Crystal, Space group, System, Method, Remark, Result
oxidation of the Ge-Sn bond in the GeSn cluster model Ge(OH)3-SnH3 by aqueous peracetic acid, -, "3 addl. explicit H2O, 1 M etchant, alt. path (not lowest found), stepwise oxidation", ωB97M-V/C-PCM//B3LYP-D4, this method missed its lab check, Gibbs free energy barrier at 25 °C (largest rise from the reactants or any preceding minimum) 89.4 kJ mol⁻¹
F substituting for S in freestanding pentagonal-structured monolayer PdS2, -, -, r2SCAN+rVV10, the carrier is lower when delocalised; such values missed their lab check, (+/0) thermodynamic transition level above the valence band edge -1.35 eV; (+/0) thermodynamic transition level below the conduction band edge 2.78 eV; absolute (+1/0) transition level (vacuum level = 0) -7.10 eV
cubic TiC, No. 225, Nb dopant on a Ti site (NbTi), PBEsol on r2SCAN geometries, not checked against measurements, "Nb impurity formation energy, referenced to bulk Nb and bulk Ti 0.22 eV"
the reaction SiFN(CH3)2* → N(CH3)2* + SiF* on Si-terminated Mo5Si3(110), -, -, RPBE//rev-vdW-DF2, -, activation barrier relative to the adsorbed reactant 1.12 eV
HfSiO4, I41/amd, "Al on Si's site next to B on Si's site, charge -1, spin 1/2, about Cs symmetry, nucleus: B with 4 O at 1.45 to 1.62 Å, part of the defect, 1.62 Å from the atom with the most spin", DD-PBE0 on HSE06 geometries, -, isotropic ¹¹B hyperfine coupling constant -13.8 MHz; ¹¹B anisotropic hyperfine constant b (A∥ = a + 2b) 2.96 MHz; e²qQ/h for ¹¹B 1.71 MHz; net unpaired spin inside the atomic Voronoi polyhedron -0.014 electrons
"(-111) surface of monoclinic HfO2, hydroxylated with 2.3 terminal and 2.3 bridging OH per nm²", -, "reaction O-H* + BH3 → O-BH2* + H2 (first ligand exchange), 1.31 nm² supercell", r2SCAN+rVV10, other bonds change too, ΔZPE (adsorbed reactants → transition state) -0.14 eV; ΔZPE (separated reactants → transition state) 0.02 eV; zero-point energy correction to the reaction energy (separated reactants to separated products) -0.05 eV
zircon-type ZrSiO4, -, "vacancy–vacancy defect pair (VO–VO), charge +1, spin 1/2, about C2v symmetry, nucleus: O with 1 Si at 1.65 Å and 2 Zr at 2.12 to 2.25 Å, 3.85 Å from the atom with the most spin, mean of 2 alike", hybrid DFT (HSE06), -, isotropic part of the ¹⁷O hyperfine tensor -0.83 MHz; electron–nuclear dipolar coupling constant T for ¹⁷O (A∥ = A_iso + 2T) -1.40 MHz; net unpaired spin inside the atomic Voronoi polyhedron 0.032 electrons; p-projected spin magnetization within the atom's PAW sphere 0.001 electrons
HCOOH(ads) → HCOO(ads) + H(ads) on Mo(321) at an I precoverage of 5.4 nm⁻², -, surface cell area 1.11 nm², r2SCAN+rVV10//rev-vdW-DF2, "the same calculation in rev-vdW-DF2 missed its lab check on clean surfaces' barriers; the layer rearranges into a higher form than its reference, and a lower one may exist", activation barrier relative to the adsorbed reactant 0.40 eV; reverse barrier referenced to the products adsorbed separately 1.62 eV
reaction Cu(P(CH3)3)(acac)* + H* → Cu(P(CH3)3)* + Hacac* on Al/Cu-terminated θ-CuAl2(101), -, "Hacac: acetylacetone (enol), acac: acetylacetonate", r2SCAN+rVV10//rev-vdW-DF2, this method puts whole depositions too far uphill, "energy change of the surface reaction, each species adsorbed on its own -0.11 eV"
polar orthorhombic (Pca21) ZrO2 with N on 3.12% of the anion sites and compensating vacancies on 1.56% of the O sites, -, "(111) film at 0% biaxial strain, Zr32O61N2 cell, uniform polarization reversal with oxygen crossing the cation planes, through Pbcm", r2SCAN+rVV10, -, saddle-point volume per cation site 33.51 Å3; theoretical bandgap energy (at the transition state) 3.11 eV
amorphous InGaZnO4 with 6.9 OH/nm², -, "band of the O-H stretch of OH bonded to Ga (one mode per cell) at the reacting site after the step O-H* + O-AlMe2* → (O)2AlMe* + CH4 (earlier: AlMe3 monomer binds at O-H and loses Me as CH4), cell area 1.2 nm²", rev-vdW-DF2, "such values missed their lab check in r2SCAN+rVV10; one small patch, and a learned potential made the glass; the product may have lower forms", harmonic frequency 3678 cm-1
cubic Cu2O, No. 224, Pd in an interstitial position (Pd_i), DFT (r2SCAN), -, "d_min(Pd–O), q = 0 2.38 Å; d_min(Pd–Cu), q = -1 2.42 Å"
protonolysis reaction Co(CH2CHCH2)(CO)3(g) + HI(g) → CoI(CO)3(g) + CH3CHCH2(g), -, -, ωB97X-D3(BJ), -, length of the newly formed Co–I bond in the first product 2.45 Å; Mayer bond order of the new Co-I bond in the first product 1.01; charge on Co in the first product from Hirshfeld population analysis 0.02 e; r(H–C) for the bond formed in the second product 1.10 Å; Mayer bond order of the new H-C bond in the second product 0.96
β-Si3N4, -, "C–Ti defect pair (CSi–TiSi), charge -3, spin 1/2, about C1 symmetry, nucleus: C with 3 N at 1.43 to 1.51 Å and 1 Si at 1.88 Å, part of the defect, 3.12 Å from the atom with the most spin", hybrid DFT (HSE06), -, ¹³C hyperfine tensor eigenvalue with the smallest absolute value 2.02 MHz; middle principal component of the carbon-13 HFC tensor (ordered by magnitude) 2.17 MHz; largest-magnitude principal value of the ¹³C hyperfine tensor 3.74 MHz; core-polarization contribution to the ¹³C isotropic hyperfine coupling constant 0.10 MHz
bare monoclinic ZrO2(-111), -, "surface Zr atom (bonded to 6 O, and to Br of the adsorbate; 1.1 Å below the adsorbate-free surface's top heavy atom) beside intact adsorbed HBr, coverage 0.75 per nm²", HSE06 ΔSCF on r2SCAN+rVV10 geometries, "its lab check passed, but had no case like this; its calibration, in a metal, may not carry over; at best metastable, as a reacted form is lower; less sure for a transition metal in a compound", "EB(Zr 3d5/2) (adsorbate-free surface E_vac = 0, calibrated to one experimental line) 186.97 eV"
reaction ZrCp2Cl* → ZrCpCl* + (Cp)* on Si-terminated ZrSi2(021) (axes c < a < b), -, -, harmonic transition-state theory on RPBE//rev-vdW-DF2, DFT didn't follow the whole path, "log10(kf/s⁻¹) at 200 °C 1.5; log10(kf/s⁻¹) at 300 °C 3.6; log10(kf/s⁻¹) at 400 °C 5.1; log10 of the reverse rate constant in s⁻¹ at 300 °C, per site at unit coverages 1.2"
"TiSi2 deposited by thermal ALD (TiI4 pulse, then SiH2I2 pulse) on Si/Ti-terminated C54-TiSi2(131) (axes a < b < c)", -, "doses: 10 Pa for 2 s then 100 Pa for 10 s, with 5 s purges", a mean-field microkinetic model on rev-vdW-DF2 (worse than guessing on published processes), "this model missed its lab check; some by-products' volatility is assumed; saturation is unsure, as dense layers rebuild the surface; rests on which adsorbates are assumed to crowd each other; by-products leave only because the model's crowding weakens their binding", minimum ALD-window substrate temperature (50–400 °C scanned) 350 °C; upper temperature limit of the ALD window (scanned from 50 to 400 °C) 400 °C
4H-SiC, -, "As–Cl defect pair (AsSi–ClC), 4H phase, q = 0, Si and C lattice sites with 4 Si–C distances of 1.89–1.90 Å and 4 C–Si distances of 1.88–1.90 Å, respectively", DFT (r2SCAN), -, average partial charge from Bader analysis of 2 carbon atoms 4.3 Å away from the defect center -2.75 e
diffusion of the interstitial O along the coincidence interface of IrAl(110) with Ta-terminated WC-type TaN(0001), -, "matched at 9:16 surface cells, rotated by 5.9°, TaN strained by -0.4% and -4.2%", DFT (r2SCAN), this method missed its lab check; an idealized interface, E_segr vs the same defect in bulk IrAl (<0 = bound) -3.61 eV
bond scission of adsorbed CH2CCHC that gives CH2C* and CHC* on the Al-terminated (10-11) surface of Ni2Al3, -, -, RPBE//rev-vdW-DF2, -, activation barrier relative to the adsorbed reactant 1.78 eV
surface reaction CH2NH2_ads → CH2NH_ads + H_ads on NiSi(010) terminated by both Ni and Si atoms (axis convention b < a < c), -, -, RPBE//rev-vdW-DF2, -, activation barrier relative to the adsorbed reactant 0.99 eV
unsupported ML h-BN, -, "recoil ejection of N from the surface, θ = 25° from the outward normal, φ random over open azimuths, highest atom N with 3 N-B surface bonds, 4.06 nm² cell, T = 0 K", r2SCAN molecular dynamics, -, recoil energy threshold 20.2 eV; threshold recoil energy / frozen-atom removal energy 1.53
hydroxylated α-Al2O3(0001) slab bearing 15.3 bridging OH per square nanometer of surface, -, "band of the O-H stretch of hydrogen-bonded OH bonded to two Al (the higher in wavenumber of 2 such; one mode per cell) at the reacting site before the step O-SiMe3* + ZnEt2 → O-ZnEt* + SiMe3Et (earlier: SiMe3(NMe2) binds at O-H and loses NMe2 as HNMe2), cell area 1.4 nm²", DFT (PBEsol), -, bond length averaged over the stretching bonds 0.971 Å
"(Mg, W) co-doped layered hexagonal GaN with 12.5% Mg and 4.17% W on the cation sites, layers held flat", -, "no applied stress, one SQS realization with cell contents Ga40Mg6W2N48", r2SCAN+rVV10, not checked against measurements, a 3.342 Å; c 4.641 Å
wurtzite AlN, -, "vanadium dopant on an Al site, μ_tot(q = 0) = 2 μB, μ_tot(q = -1) = 3 μB", HISS, such values missed their lab check, "energy released on relaxing charge state 0 from the equilibrium geometry of charge state -1 to its own 0.91 eV; S (q = 0, from the q = -1 geometry) 10; ħΩ (charge 0, 0/-1 configuration coordinate) 84 meV; energy released on relaxing charge state -1 from the equilibrium geometry of charge state 0 to its own 0.88 eV; S (q = -1, from the q = 0 geometry) 11; ħΩ (charge -1, 0/-1 configuration coordinate) 76 meV"
amorphous Ga-Zn mixed oxide with a molar Ga-to-Zn ratio of 1:1, -, "Ga atom (with a share of the trapped electrons; neighbours O at 1.90, 1.91 and 1.91 Å; nearest metal Ga at 2.54 Å; 1.88 Å from the defect) at an O vacancy (charge 0; the missing O was bonded to 3 Ga; nearest metals Ga at 1.5 Å, Ga at 1.9 Å, Ga at 2.1 Å, Zn at 3.2 Å and Zn at 3.6 Å)", r2SCAN ΔSCF, not checked against measurements; a learned potential made the glass; includes a lasting rearrangement of the glass, Ga 2p XPS binding energy shift vs. the mean over Ga atoms in the defect-free film -0.49 eV
third transition state for Si–N bond breaking in silicon nitride wet etching by aqueous OH⁻ (cluster model SiF3-NHSiH3), -, "6 further explicit waters, etchant at 1 mol/L, associative path; at this point: 2 H transfers", B3LYP-D4/C-PCM, -, internuclear distance of the scissile Si–N bond to the leaving group 1.885 Å; abs(ν_imag) 1081 cm-1
A-type La2O3, -, "Al–Ge defect pair (AlLa–GeLa), charge 0, spin 1/2, about C1 symmetry, nucleus: Al with 4 O at 1.77 to 1.86 Å, part of the defect, 3.21 Å from the atom with the most spin", r2SCAN on HSE06 geometries, this charge is never the stable one; the isotropic part lacks core polarization, ²⁷Al Fermi contact coupling A_iso 8.62 MHz; ²⁷Al anisotropic hyperfine constant b (A∥ = a + 2b) 1.51 MHz
the reaction Ir(hfac)* + H* → Ir* + Hhfac* on Ir(100), -, "Hhfac: hexafluoroacetylacetone (enol), hfac: hexafluoroacetylacetonate", optB88-vdW//rev-vdW-DF2, "the same calculation in rev-vdW-DF2 missed its lab check; only an estimate, as no saddle converged", activation energy Ea (reference: reactants adsorbed separately) 1.13 eV
adsorbate-free wurtzite-type ZnO(10-10), -, "F atom (in C5HF6O2; bonded to C; one of 6 alike) of reacted hexafluoroacetylacetone (enol) (split into C5HF6O2 (on Zn) and H (on O)), at a coverage of 0.75/nm²", r2SCAN+rVV10, other products may be lower, d_F-C 1.35 Å; vertical offset Δz from the highest non-H atom of the pre-adsorption surface 2.6 Å
GaP, F-43m, "in shear on (111) along [1-10], other stresses relaxed", HSE06 on r2SCAN geometries, "the same calculation in r2SCAN missed its lab check; a rough estimate, from a coarse k-mesh", theoretical shear strength estimated at the r2SCAN peak-stress strain 10.3 GPa
amorphous In-Ga mixed oxide with a molar In-to-Ga ratio of 1:2, -, "O atom (bonded to 2 In and 2 Ga; to 2 In and 1 Ga without the defect; 3.58 Å from the defect) at interstitial H (charge -1; as a hydroxyl; nearest metals Ga at 2.4 Å, Ga at 2.5 Å, Ga at 2.7 Å, Ga at 2.8 Å and In at 3.2 Å)", DFT (r2SCAN), "such values missed their lab check; a learned potential made the glass; it may ionize in a larger cell; metals trap two of the electrons, and in HSE06 such forms are almost never as stable as charge +1", ¹⁷O quadrupolar coupling constant C_Q -3.37 MHz; asymmetry parameter η of the electric field gradient tensor 0.45